DFT results

Within r²SCAN-D4//ωB97X-D3(BJ), the gas-phase dissociation Si(OMe)3(StBu) → Si(OMe)3 + StBu (remark: not checked against measurements) is found to have a dissociation energy at 0 K of 3.85 eV.